Q: What does MS-B86bl give for a neutral Cs interstitial in Cs2HgF6 [Fm-3m] (36-atom cell, from the pure elements) (remark: doubtful: it includes the strain energy of another functional's geometry)?
A: The E_f is -3.3 eV.